{"formula": "alpha-Al2O3", "sg": "R-3c", "case": "substitutional F on the O site, overall spin moment 1 μB when the defect charge is 0, 0 μB when it is -1", "xc": "r2SCAN", "remark": "one charge is never the lowest (negative U); it has rearranged away from the named sites; such energies were too low in their lab check", "vertical absorption energy for exciting an electron from the defect at charge -1 to the conduction band [eV]": 3.49, "vertical optical emission energy, defect to valence band, charge -1 before capture [eV]": 3.66}
{"formula": "monoclinic ZrO2", "sg": "P21/c", "case": "interstitial C, net spin 1 μB at charge +3 and 0 μB at charge +2, in a metastable form at charge +3", "xc": "HISS", "remark": "one charge is never the lowest (negative U); the host also self-traps holes; such values missed their lab check", "E_abs for hole photoemission to the valence band from q = +3 (vertical) [eV]": 3.23}